DFT results

Mo impurity diffusion in bulk bcc-W; r²SCAN (remark: this method missed its lab check); diffusion barrier of the Mo_WV_W pair 1.89 eV